[AFQMC on cohesion (against r2SCAN)] MgScZrN3 in P3m1, no. 156: AFQMC correction to E_coh = 0.05 eV per atom
[AFQMC on cohesion (against r2SCAN)] antifluorite Be2C: AFQMC correction to E_coh = -0.18 eV per atom
[AFQMC on cohesion (against r2SCAN)] LiAl(SeO4)2 in C2/m, no. 12: AFQMC correction to E_coh = 0.01 eV per atom
[AFQMC on cohesion (against r2SCAN)] PbGe2O6 in P-31m: AFQMC correction to E_coh = 0.08 eV per atom
[AFQMC on cohesion (against r2SCAN+rVV10)] Cu2CdSiS4 in I-42m, no. 121: AFQMC correction to E_coh = -0.15 eV per atom
[AFQMC on cohesion (against r2SCAN)] CdZn3O4 in I-42m, no. 121: AFQMC correction to E_coh = -0.02 eV per atom
[AFQMC on cohesion (against r2SCAN)] BeCN2 in Pnma, no. 62: AFQMC correction to E_coh = -0.09 eV per atom
[AFQMC on cohesion (against r2SCAN+rVV10)] AgGeBr3 in P1, no. 1: AFQMC correction to E_coh = -0.07 eV per atom